At the HISS level, interstitial H near the SiO₂ interfaces with the +c and −c polar faces of 4H-SiC (interface model 3) (1.2 Å into the amorphous SiO2 from interface 1, the Si face, (0001), of 4H-SiC against SiO2, bonded to 1 C at charge +1, bonded to 1 Si at charge -1) (remark: one site in one model; the same calculation in HSE06 missed its lab check) shows a transition level above valence band of 4H-SiC (+1/0) of 2.05 eV and a transition level above valence band of 4H-SiC (0/-1) of 3.16 eV.